Q: What does GGA-PBEsol give for a (0001) slab of hexagonal close-packed titanium (4.6 Å thick layer) (remark: doubtful: it includes the strain energy of another functional's geometry)?
A: The surface energy is 2.14 J/m².
Measurements on Ti (P63/mmc) find a mean surface energy of 1.7 J/m².

Q: What does SevenNet-l3i5 (machine-learned potential) give for LaIn₃ (space group No. 221)?
A: The energy of formation is -0.51 eV per atom.
As measured, LaIn3 (Pm-3m) has a formation enthalpy of -209 kJ/mol (AuCu3 type, 298 K, calorimetry).